| formula | space group | case | theory | remark | result |
|---|---|---|---|---|---|
| elementary step Al(C2H5)3F* + TiF3* → Al(C2H5)2F* + Ti(C2H5)F3* on Al-terminated Al3Ti(110) | - | - | harmonic transition-state theory on rev-vdW-DF2 | this method missed its lab check on barriers; no saddle was found on the path | base-10 logarithm of the per-site forward rate constant in s⁻¹ at 200 °C and unit coverages 11.2; base-10 logarithm of the per-site forward rate constant in s⁻¹ at 300 °C and unit coverages 11.4; base-10 logarithm of the per-site forward rate constant in s⁻¹ at 400 °C and unit coverages 11.7; log10 kb (s⁻¹ per site, unit coverages) at 300 °C 5.4 |
| amorphous Si3N4, surface groups: 4.3 NH2/nm² + 4.3 NH/nm² | - | reaction N-H* + PCl3 → N-PCl2* + HCl, 1.16 nm² cell | ωB97M-V//r2SCAN+rVV10 | not checked against measurements; its edge-sharing tetrahedra may be unusually reactive; one patch of a glass that a learned potential made; the slab has a lower form | reaction energy between isolated reactants and isolated products -0.80 eV |
| adsorbed SiH2Cl on the Mo–Si-terminated t-MoSi2(110) surface (t = tetragonal) | - | - | rev-vdW-DF2 | - | sum of net atomic Bader charges over the adsorbate -0.33 e; work function change upon adsorption at one adsorbate per 1.25 nm² 0.31 eV; highest harmonic vibrational frequency of the adsorbate 2146 cm-1 |
| NaCl-type MgO with 4 Be substituted for Mg per 16 formula units | - | one quasi-random cell, (111) film clamped to the lattice of VN, space group P1 | r2SCAN+rVV10 | not checked against measurements; for one orientation of the dopants | strain energy relative to the unstrained cell 9.6 meV per formula unit; mean biaxial stress (negative if compressive) -3.3 GPa; misfit strain um (biaxial, um > 0 for tension) -1.46 % |
| amorphous HfO2 with 6.7 OH per nm² | - | C atom (bonded to O and 2 C; one of 2 alike) of intact adsorbed acetylacetone (enol), coverage 0.84 per nm² | PBEsol ΔSCF on r2SCAN+rVV10 geometries | not checked against measurements; one small patch, and a learned potential made the glass; less sure, as electrons probably drifted into a level that the hole pulls down | shift in carbon 1s binding energy from that of carbon bonded to O and 2 C in gaseous acetylacetone at heavy-atom distances of 1.25, 1.43 and 1.50 Å -0.72 eV |
| SiHOC(CH3)(CHC(CH3)(O))(ads) → SiOC(CH3)(CHC(CH3)(O))(ads) + H(ads) on Co(0001) | - | - | optB88-vdW//rev-vdW-DF2 | the same calculation in rev-vdW-DF2 missed its lab check | forward activation barrier from the adsorbed reactant 0.60 eV |
| amorphous Si2N2O substrate exposing 1.7 NH2, 3.4 OH and 3.4 NH sites per square nanometer | - | aniline adsorbed, 1.18 nm² cell | transition-state theory on optB88-vdW//r2SCAN+rVV10 | not checked against measurements; one patch of a glass that a learned potential made; the slab has a lower form | activation energy for molecular desorption from the Arrhenius equation at 250 °C 0.81 eV; common logarithm of k_des in s⁻¹ for the molecularly adsorbed species leaving intact at 150 °C 7.5; common logarithm of k_des in s⁻¹ for the molecularly adsorbed species leaving intact at 250 °C 9.4; common logarithm of k_des in s⁻¹ for the molecularly adsorbed species leaving intact at 350 °C 10.6; common logarithm of k_des in s⁻¹ for the molecularly adsorbed species leaving intact at 450 °C 11.5 |
| CO* on O-precovered Ru(10-15), 8.9 O nm⁻² | - | 1.35 nm² cell | RPBE//rev-vdW-DF2 | the same calculation in rev-vdW-DF2 missed its lab check on clean surfaces; the search may have missed a lower arrangement of the layer | binding energy to the surface (negative if bound) -0.99 eV; coverage-induced change in adsorption energy from the clean surface (positive if weaker) 0.43 eV |
| bare W(110) | - | reaction Mo(PhEt)2 → C16H19Mo* + H* (by C-H scission; Mo(PhEt)2 = bis(ethylbenzene)molybdenum) at a full inhibitor layer of (dimethylamino)trimethylsilane (bound by SiMe3(NMe2) → SiC5H14N* + ½ H2; 2.0 per nm²), less one molecule per cell,, 1.48 nm² cell | optB88-vdW//r2SCAN+rVV10 | not checked against measurements; a structure isn't fully relaxed | transition-state level, with the zero of energy at the separated reactants -1.87 eV; change in transition-state energy due to the inhibitor (inhibited − uninhibited, most favorable site on each) 1.02 eV; energy change of reaction from isolated reactants to adsorbed products -2.79 eV |
| free pair of neutral neon and niobium atoms | - | lowest electronic state found, head-on collision, by centre-of-mass energy | scalar-relativistic r2SCAN | not checked against measurements | classical turning point at 1000 eV 0.4706 Å; classical turning point at 3000 eV 0.3072 Å |
| Hf0.5Zr0.5O2 in the tetragonal P42/nmc phase with 25% germanium substitution on the cation sublattice | - | stress-free, one quasi-random Hf12Zr12Ge8O64 cell | r2SCAN meta-GGA | the same calculation in r2SCAN+rVV10 missed its lab check; the monoclinic phase is strongly distorted; the tetragonal cell is distorted, and is tetragonal only on average | total energy difference with respect to the monoclinic polymorph 1.1 meV per formula unit |
| HfO2 (polar orthorhombic, Pca2_1) co-doped with Al on 6.25% and Si on 3.12% of cation sites, with charge-compensating vacancies on 1.56% of the O sublattice | - | stress-free, one quasi-random Hf29Al2SiO63 cell, uniform polarization reversal with oxygen crossing the cation planes, through Pbcm | r2SCAN meta-GGA | the same calculation in r2SCAN+rVV10 missed its lab check; real films switch at far lower fields | Ec,int from the path's maximum slope, forward direction 23.8 MV/cm; theoretical intrinsic coercivity from the steepest slope of the polarization-reversal path, backward 18.0 MV/cm |
| amorphous InGaZnO4 | - | Ga atom (bonded to 4 O; 2.55 Å from the defect) at an O vacancy holding two H (charge 0; as one H on metal and a hydroxyl; the missing O was bonded to 3 In; nearest metals In at 2.0 Å, In at 2.1 Å, In at 2.3 Å, Zn at 3.0 Å and Zn at 3.2 Å) | r2SCAN meta-GGA | such values missed their lab check; a learned potential made the glass; it may ionize in a larger cell; includes a lasting rearrangement of the glass | ⁷¹Ga quadrupolar coupling constant C_Q 21.3 MHz; quadrupolar asymmetry 0.38 |
| bulk solid phase of MgCl2 | R-3m | etch reaction MgCl2(s) + 2 pyridine(g) → MgCl2(py)2(g) (py = pyridine) | RPBE//r2SCAN+rVV10 | only r2SCAN+rVV10 has a lab check's verdict | overall reaction energy per atom removed -0.41 eV |
| zero-bias junction of w-Al0.67Sc0.33N(0001) with Ir-terminated IrAl(001) on both sides | - | 8 cation planes thick, ordered alloy with zigzag chains of the rarer cation, CsCl-type IrAl strained to fit the film, abrupt single-domain model, planes counted from the interface that the polarization points away from | r2SCAN+rVV10 | not checked against measurements; the electrode is strained by up to 5.7% | out-of-plane component of the cation–anion relative polar displacement for cation layer 7 0.48 Å; out-of-plane component of the cation–anion relative polar displacement for cation layer 8 0.52 Å |
| amorphous SiO2 with 4.1 OH/nm² | - | reaction O-[C3H9Si]* + MoF6 → O-MoF5* + [C3H9Si]F at a full inhibitor layer of (dimethylamino)trimethylsilane (bound by SiMe3(NMe2) + H* → SiC3H9* + C2H7N; 2.8 per nm²), 1.45 nm² cell | r2SCAN+rVV10 | not checked against measurements; one patch of a glass that a learned potential made; the slab has a lower form | transition-state level, with the zero of energy at the separated reactants 1.30 eV; transition-state energy relative to the adsorbed state 1.66 eV; energy change of reaction from isolated reactants to adsorbed products -0.53 eV; reaction energy between isolated reactants and isolated products -0.23 eV |